Computed values

Calculations on WPt5 in No. 189 with optB88-vdW yield a calculated E_gap of 0.00 eV.
Calculations on HfOSe in No. 129 with HSE06 yield a calculated E_gap of 1.75 eV.
Calculations on RbPbTlBr6 in No. 149 (-0.75% biaxial strain in the (11-20) plane) with evGW0@r²SCAN yield a calculated E_gap of 3.60 eV.
With LDA (VWN), we obtain for Nb3SnS8 in No. 164 a calculated E_gap of 0.00 eV.